Calculated properties

PBEsol+DMFT predicts that Sn1 Ti2 [P63/mmc, #194] has a long-time d-shell moment in the paramagnet (maximum over sites) of 0.220 μ_B and a largest instantaneous d-shell magnetic moment of 1.694 μ_B.